Calculated properties

Crystal; Space group; Case; Functional; Remark; Result
gaseous Ir(CH2CHCH2)(CO)3; -; -; PBE0-D3(BJ); -; "magnitude of the electric dipole moment, μ 2.28 D; orbital energy of the HOMO, ε_HOMO -6.65 eV; computed ε_LUMO − ε_HOMO 5.58 eV; ZPE 253.3 kJ/mol; standard-state entropy at 298 K 437 J/(mol K)"
bare Mo(110); -; "reaction Hf(NMe2)4 → C8H23HfN4* + H* (by C-H scission; Hf(NMe2)4 = tetrakis(dimethylamido)hafnium) at a full inhibitor layer of butanal (bound by butanal → C4H7O* + ½ H2; 5.9 per nm²), less one molecule per cell,, 1.54 nm² cell"; rev-vdW-DF2//r2SCAN+rVV10; not checked against measurements; "apparent barrier (transition state vs. separated reactants) 1.64 eV; transition-state energy relative to the adsorbed state 2.27 eV; change in transition-state energy on inhibition, inhibited minus uninhibited, most favourable site on each surface 4.46 eV"
diamond cubic Si; Fd-3m, No. 227; C_{Si}-Zn_{Si}, charge -1, spin 1/2, about Cs symmetry, nucleus: Si with 3 Si at 2.33 to 2.37 Å and 1 Zn at 2.51 Å, with the most spin, mean of 2 alike; r2SCAN on HSE06 geometries; -; integrated spin magnetization in the atom's Voronoi volume 0.184 electrons
α-cristobalite SiO2(101) with 4.9 Q3 silanols (single Si-OH) per nm²; -; reaction O-H* + AlEt3 → O-AlEt2* + C2H6 (first ligand exchange), surface cell area 1.63 nm²; r2SCAN+rVV10; -; "qB(reacting O, TS) -1.56 e; qB(reacting H, TS) 0.53 e; qB(reacting Al, TS) 2.40 e; qB(reacting C, TS) -0.64 e"
(Lu, Ta)-codoped t-ZrO2 (P42/nmc) with dopants on 6.25% and 6.25% of cation sites, respectively; -; zero pressure, one Zr28Lu2Ta2O64 SQS; r2SCAN+rVV10; not checked against measurements; "smallest of the three pseudocubic lattice parameters 5.083 Å; intermediate pseudo-cubic cell parameter 5.091 Å; longest pseudocubic axis 5.202 Å"
ionizing electron collision that splits a free TeCl molecule to give Cl + Te⁺ + 2e; -; -; CCSD(T)//ωB97X-D3(BJ); not checked against measurements; thermochemical onset at 0 K 11.42 eV
isolated neutral Ga–Sb diatomic system; -; spin-polarized (unrestricted), lowest state found; scalar-relativistic r2SCAN; -; net number of unpaired electrons at 2.4 Å 2
a 5-atom Co cluster on bare monoclinic HfO2(-111); -; lowest flat-lying form; r2SCAN+rVV10; the flat form isn't level; "d_min(Co-Co) in the cluster 2.22 Å; minimum distance to surface O atoms 1.92 Å; net Bader charge of the cluster 0.45 e; sum of the Hirshfeld spin moments of the cluster atoms 10.9 μ_B; binding energy of the cluster to the surface, relative to the free cluster in the same frozen geometry (positive if bound) 6.30 eV"
the gas-phase reaction [ScBr3]2 → 2 ScBr3; -; -; a collision-limit estimate on PBE0-D3(BJ); not checked against measurements; "log10 of an upper bound on the high-pressure rate constant in s⁻¹ at 200 °C -2.3; log10 of an upper bound on the high-pressure rate constant in s⁻¹ at 300 °C 1.4; log10 of an upper bound on the high-pressure rate constant in s⁻¹ at 400 °C 4.1"
Mg/Si co-substituted wurtzite GaN with cation-site fractions of 25% Mg and 25% Si; -; zero pressure, one Ga24Mg12Si12N48 SQS; LDA; not checked against measurements; "a-axis lattice parameter 3.139 Å; c-axis lattice constant 5.058 Å"
ring opening of adsorbed cyclo[CCHCHCHCH] to CHCHCHCHC* on Ru(10-15); -; -; RPBE//rev-vdW-DF2; not checked against measurements; reaction energy at infinite separation of the adsorbed species -0.06 eV
N dangling bond (backed by two Si) with added H near the interface of SiO2 on Si3N4; -; at a depth of 4.4 Å in amorphous Si3N4 from interface 1; HISS; "one site in one model; a lower structure may be missing; not checked against measurements"; "binding energy of H relative to a free H atom (positive if bound), charge state 0 before and after binding 4.97 eV; binding energy with respect to atomic H (positive = exothermic binding) at EF = EV of amorphous Si3N4 4.54 eV; hydrogen binding energy (positive when bound, relative to the free atom) for a midgap Fermi level in amorphous Si3N4 4.17 eV; energy gain on capture of a free H atom (positive if bound), Fermi level at the a-Si3N4 conduction band minimum 1.53 eV"
dissociative electron ionisation of an isolated YI2(OH) molecule into YI(OH)⁺, atomic iodine and 2 outgoing electrons; -; -; r2SCAN-D4//ωB97X-D3(BJ); not checked against measurements; thermochemical onset at 0 K 9.94 eV
C2H4* on TiSi2(131) (C54 phase, Si/Ti termination, cell with a < b < c); -; -; rev-vdW-DF2; this method missed its lab check; "E_ads (negative if bound) -1.35 eV; formation energy referenced to gas-phase CH4 and H2 1.00 eV"
h-BN; P6_3/mmc, No. 194; point defect Ce_{B}; r2SCAN+rVV10 with HSE06 band edges; not checked against measurements; "ZPL energy for electron capture by the +1 charge state 2.97 eV; relaxation energy for electron capture in charge state +1 0.54 eV; mean phonon energy ħω for electron capture at q = +1 100 meV; lower limit on the Huang–Rhys factor for electron capture by a center of charge +1 5.4; configuration-coordinate crossing-point barrier for electron capture by the +1 charge state 2.73 eV; emission FWHM at room temperature for electron capture in charge state +1 0.56 eV"
bcc Mo(110) / D022 Al3Hf(112) junction; -; layers bottom-up, 12:3 surface cells, max. strain 0.8%, close-packed directions parallel; GGA-PBEsol; "the same calculation in r2SCAN missed its lab check; an idealized interface"; work of adhesion between lower Mo and upper Al3Hf 4.30 J/m²
Re(0001) with 1.0 Br per nm² on its terrace; -; etch step *ReBr2 + *Br → ReBr3(g) (the Re is an adatom, and takes Br from the terrace), 1.05 nm² cell; rev-vdW-DF2//r2SCAN+rVV10; not checked against measurements; "forward barrier measured from an intermediate 1.30 eV; backward barrier from an intermediate 0.26 eV"
loss of Cl⁻ from AlCl(OH)2 on gas-phase electron attachment to leave neutral Al(OH)2; -; -; CCSD(T)//ωB97X-D3(BJ); not checked against measurements; thermochemical onset at 0 K 1.59 eV
Si-Si bond cleavage in Si(SiH3)2F-SiH3 (a cluster model of silicon) by F⁻ in aqueous solution; -; 3 additional explicit H₂O, etchant at 1 mol L⁻¹, associative reaction path; ωB97M-V/SMD//B3LYP-D4; this method missed its lab check; "Gibbs free energy of the reactant complex relative to the separated reactants at 25 °C 26.8 kJ/mol; relative free energy ΔG of the adduct IM1 at 25 °C (separated reactants taken as zero) 4.6 kJ/mol; ΔG of the second intermediate vs. separated reactants (bond broken, new group bound to the center, 25 °C) 60.3 kJ/mol; free energy of the third transition state (Si–O bond forming, hydrogen transfer) with respect to the isolated reactants at 25 °C 71.6 kJ/mol; ΔG of the product complex vs. separated reactants (25 °C) -90.1 kJ/mol"
freestanding (110)-oriented rutile TiO2 (P42/mnm) film 4 cation layers thick; -; (2×1) surface cell of 38 Å², 1 NH3 adsorbed per side; LDA on r2SCAN+rVV10 geometries; not checked against measurements; "E_surf (mean of both faces, relative to the crystal and free NH3 at 0 K) 0.20 J/m²; energy of adsorption on the initially bare film, per NH3 (negative when energetically favoured) -1.367 eV"
diamond-cubic Ge; Fd-3m, No. 227; point defect O_{Ge}, relaxed off-site O, interstitial–vacancy-like configuration, defect charge -2, excluding scattering by free electrons and holes; HSE06 (partly with r2SCAN force constants) + T-matrix and Boltzmann transport; "the same calculation in r2SCAN missed its lab check on dopants that give free carriers; rough, as its electronic state depends on the k-points; rough, as an atom is too loosely held to be harmonic; rough, as it relaxed to another structure than r2SCAN's; that move may be an artifact of one k-point"; "κL at room temperature with 1 × 10¹⁷ defects/cm³ 66.2 W/(m K); κph (T = 300 K, n_def = 1 × 10¹⁸ cm⁻³) 63.7 W/(m K); kL (300 K, defect conc. 1e19 cm⁻³) 51.1 W/(m K); lattice heat conductivity for 1 × 10²⁰ defects per cubic centimetre at room temperature 25.3 W/(m K)"
TiN(111), with a full layer of O in the places of the next N, and H on one O in three; -; reaction OH* + BuSH → SBu* + H2O (BuSH = butanethiol), 0.93 nm² cell; r2SCAN+rVV10; this method missed its lab check on barriers; "transition-state energy relative to the adsorbed state 2.95 eV; apparent barrier (transition state vs. separated reactants) 2.08 eV"
bare (111)-oriented rhodium surface; -; "C atom (in C2H5Zn; bonded to 3 H and C) of the adsorbed product of the step ZnEt2 → ZnEt* + Et*, areal coverage of 1.01 per square nanometer"; RPBE ΔSCF on r2SCAN+rVV10 geometries; "its lab check passed, but had no case like this; the product may have lower forms"; carbon 1s electron binding energy below the Fermi level after calibration against a single experimental peak 284.05 eV
the gas-phase reaction Ti(OMe)4 → Ti(OMe)3 + OMe; -; -; PBE0-D3(BJ); not checked against measurements; "bond dissociation enthalpy (BDE) at 298 K 369.9 kJ/mol; reaction entropy change at 298 K, 1 bar 200 J/(mol K)"